{"formula": "am-InGaZnO4", "case": "Ga atom (bonded to 4 O; 3.71 Å from the defect) at an O vacancy holding one H (charge +1; as H on metal; the missing O was bonded to 1 In, 1 Ga and 1 Zn; nearest metals Zn at 1.9 Å, Ga at 2.0 Å, In at 2.2 Å, Ga at 2.6 Å and Ga at 2.9 Å)", "xc": "r2SCAN", "remark": "such values missed their lab check; a learned potential made the glass", "⁷¹Ga quadrupolar coupling constant C_Q [MHz]": 12.0, "quadrupole asymmetry parameter η": 0.78}
{"formula": "am-Ga2O3", "case": "Ga atom (bonded to 4 O; 3.79 Å from the defect) at interstitial H (charge -1; as a hydroxyl; nearest metals Ga at 2.3 Å, Ga at 2.5 Å, Ga at 2.6 Å, Ga at 2.9 Å and Ga at 3.2 Å)", "xc": "HSE06 on r2SCAN geometries", "remark": "such values missed their lab check; a learned potential made the glass; metals trap two of the electrons, and in HSE06 such forms are almost never as stable as charge +1; includes a lasting rearrangement of the glass", "⁷¹Ga quadrupolar coupling constant C_Q [MHz]": -17.6}